First-principles data

rev-vdW-DF2 predicts that the band of the bend of OH bonded to Si (mixed with the Si-O stretch of OH bonded to Si; motion of the slab's own bonds; the higher in wavenumber of 2 such; one mode per cell) at the reacting site after the step Mg-O-H* + HfCl4 → Mg-O-HfCl3* + HCl (earlier: MgCp2 binds at O-H and loses Cp as CpH, then H2O replaces the grafted group's Cp with OH, releasing CpH) on α-cristobalite SiO2(101) with 4.9 single silanols per nm² (1.6 nm² cell) (remark: not checked against measurements; the product may have lower forms) has a surface-normal component of the infrared intensity per cell of 16 km/mol.